PET-OMat-S (machine-learned potential) predicts that NbTa₂C₃ (space group I4/mmm) has a lowest ω_opt(Γ) (< 0 if imaginary) of 127.4 1/cm. GW (G₀W₀@PBE) gives cubic perovskite barium zirconium oxide a calculated lowest direct band-gap energy E_dir of 4.874 eV. As measured, BaZrO3 (Pm-3m) has a smallest direct gap of 5.3 eV (cubic perovskite, Gamma-Gamma). SCAN gives HgInAl (space group F-43m) a density of states within about 0.2 eV of the Fermi energy of 0.281 states/eV per atom and a Fermi velocity averaged over the Fermi surface of 12.18 10⁵ m/s. DFT (PBEsol) gives Pd₂LaGe₂ (space group I4/mmm) (uniaxial strain ∥ [001]: -4.5%) a density of states within about 0.2 eV of the Fermi energy of 0.485 states/eV per atom, a strain energy of 12.07 meV atom⁻¹ and a uniaxial stress (+ tensile, − compressive) of -4.322 GPa. HSE06@PBE predicts that PtZrSe₄ (space group P2/c) ((100) in-plane biaxial strain of -0.5%) has a calculated lowest direct band-gap energy E_dir of 0.901 eV. DFT (r2SCAN) gives ordered Cd₀.₅Hg₀.₅S₀.₅Te₀.₅ (space group P3m1) (remark: without LO-TO splitting) a highest-frequency Γ mode without LO–TO splitting of 254 1/cm. DFT (PBE) gives Zr₃SrBa₂O₉ (space group P3̄m1) an atomic volume of 15.0 Å^3/atom. DFT (PBEsol) gives cobalt ferrite (space group Fd3̄m) (under an applied pressure of 5 GPa) a unit-cell parameter a of 7.993 angstrom, a calculated density of 6.103 g/cm³ and an average nearest-neighbour interatomic distance of 1.888 angstrom. Measurements on CoFe2O4 (inverse spinel, Fd-3m) at ambient pressure find a density of 5.29 g/cm³ (298 K, X-ray density). Measurements on CoFe2O4 (spinel, Fd-3m) at ambient pressure find a = 8.38 Å (293 K). DFT (PBEsol) gives VCoN₂ (space group R3̄m) a magnetic moment per atom of 0.38 μB/atom. DFT (PBEsol) gives ScInO₃ (space group R3c) a calculated density of 5.657 g/cm³, an average nearest-neighbour interatomic distance of 2.074 angstrom, a unit-cell parameter a of 5.410 angstrom, a cell parameter along the c axis of 14.44 angstrom and a mean bond length between the Sc site and its 6 nearest neighbours of 2.128 angstrom. SevenNet-l3i5 (machine-learned potential) gives NaMgNdHg (space group F-43m) (remark: not the ground state) a Hill shear modulus of 3.91 GPa, a VRH-averaged elastic modulus E of 11.35 GPa, a C11 of 37.77 GPa, a C12 of 37.11 GPa and a C44 of 11.50 GPa. DFT (PBEsol) gives Co₂HfSi (space group P4/mmm) (uniaxial strain ∥ [110]: -0.5%) a density of states within about 0.2 eV of the Fermi energy of 0.693 states/eV per atom, a strain energy of 0.195 meV atom⁻¹ and a uniaxial stress (+ tensile, − compressive) of -1.000 GPa. DFT (r2SCAN) predicts that ordered In₀.₅Al₀.₅P₀.₅Sb₀.₅ (space group Pmm2) ((010) in-plane biaxial strain of +1.5%) has an atomic volume of 27.8 Å^3/atom. DFT (PBEsol) predicts that ordered Sc₀.₆In₀.₂Al₀.₂N (space group I4mm) ((110) in-plane biaxial strain of +1%) (remark: doubtful: the gap is so narrow that the bands may be inverted) has a CBM effective mass of 0.24 mₑ. rev-vdW-DF2 gives Nb₂SnPtSe₈ (space group P3m1) a density of states within about 0.4 eV of the Fermi energy of 0.386 states/eV per atom. PET-OMAD-S (machine-learned potential) predicts that Zr₂Ba₂N₃F₃ (space group P4mm) ((001) in-plane biaxial strain of -0.5%) has an atomic volume of 16.3 Å^3/atom. revTPSS gives IrPt2 (space group Immm) (+3% biaxial strain in the (001) plane) (remark: doubtful: the average over energy may be far from the value at the Fermi level itself, and can even change the other way) a density of states within about 0.2 eV of the Fermi energy of 1.736 states/eV per atom. SevenNet-l3i5 (machine-learned potential) gives ordered In₀.₅Ga₀.₅Sb₀.₅As₀.₅ (space group I2₁2₁2₁) a heat of formation of -0.20 eV per atom. DFT (PBE) gives RuH₃ (space group R3̄c) (under an applied pressure of 4 GPa) a relative volume change of -4.615 %. PBE+D2 predicts that vanadous chloride (space group C2/m) has a magnetic moment per atom of 0.00 μB/atom. PBE+D3(BJ) predicts that ordered In₀.₅Ga₀.₅S (space group P6̄m2) (biaxially strained by +4.5% in the (0001) plane, cell otherwise fixed) (remark: without LO-TO splitting) has a highest-frequency Γ mode without LO–TO splitting of 301 1/cm. DFT (PBE) gives AuNi₄Co₂Fe (space group Pmm2) ((100) in-plane biaxial strain of -1%) a magnetic moment per atom of 1.05 μB/atom. DFT (PBEsol) gives NbInC₂ (space group P6₃mc) ((0001) in-plane biaxial strain of -3%) (remark: doubtful) a CBM effective mass of 0.37 mₑ. DFT (PBEsol) predicts that wurtzite aluminium arsenide has a lowest ω_opt(Γ) (< 0 if imaginary) of 67.10 1/cm, a mean high-frequency relative permittivity of 9.531 and an isotropically averaged refractive index n(λ → ∞) of 3.087. When AlAs (F-43m) is measured, the electronic permittivity is 8.16 (300 K). When AlAs (zincblende, F-43m) is measured, the refractive index is 3.178 (at 573 nm).